Compound	Space group	System	Functional	Remark	Result
rock-salt CdS	Fm-3m	(110) surface, 9.5 Å film	GGA-PBE	doubtful: it includes the strain energy of another functional's geometry	surface energy 0.59 J/m²
rhombohedral Bi$_3$AsAl$_4$O$_{12}$	No. 160	-	GGA-PBE	-	average electron effective mass 0.41 mₑ